Computed values

Crystal, Space group, System, Functional, Remark, Result
NaLaS2, R-3m, -, r2SCAN+D3(BJ)-ATM, -, mean electronic relative permittivity 4.748; long-wavelength refractive index (mean over directions) 2.179; birefringence (extraordinary less ordinary index) -0.253
MgGa2PbN4, I-42m, on the lattice of MgGa2SnN4, GGA-PBEsol, doubtful, mean electronic relative permittivity 7.863; long-wavelength refractive index (mean over directions) 2.804